Simulation summary

| crystal | symmetry | case | theory | energy of formation for net charge +1 with the electron chemical potential at the VBM [eV] | energy of formation for net charge 0 with the electron chemical potential at the VBM [eV] | energy of formation for net charge -1 with the electron chemical potential at the VBM [eV] |
|---|---|---|---|---|---|---|
| BeCu<sub>2</sub>Se<sub>4</sub>Sn | No. 82 | vanadium incorporated on the Sn sublattice, optimal growth conditions for forming the defect | r2SCAN with HSE06 band edges | 0.99 | 1.15 | 1.84 |